Formula & Space group & Case & Method & Remark & Substitutional energy [eV] \\
\hline
trigonal indium gallium aluminum nitride (In$_3$Ga$_2$Al$_3$N$_8$) & P3m1 & cadmium atom occupying a gallium lattice site (Cd$_{\mathrm{Ga}}$) (site 2 of 2), 1 of 6 replaced & r²SCAN & - & 3.32 \\
triclinic Ge$_5$Si$_7$ & P1 & gallium atom occupying a germanium lattice site (Ga$_{\mathrm{Ge}}$) (site 5 of 5), 1 of 10 replaced & PBEsol & doubtful: it includes the strain energy of another functional's geometry & 0.50 \\